{"compound": "RbAlP2S7", "space_group": "C2", "method": "r2SCAN+rVV10", "magnitude of e²qQ/h at the Al site [MHz]": 2.57, "highest Al NQR frequency [MHz]": 0.758, "principal EFG component Vzz at the P site [×10²¹ V/m²]": 3.22, "ηQ(P)": 0.18}